DFT results

Cu self-diffusion along the Σ3 (112)[1-10] symmetric tilt grain boundary in fcc Cu by r2SCAN meta-GGA (remark: this method missed its lab check) -> activation energy including any defect formation (along [1-10]) 1.16 eV, activation energy including any defect formation (along [11-1]) 1.46 eV, activation energy in the easiest direction minus the bulk's -0.80 eV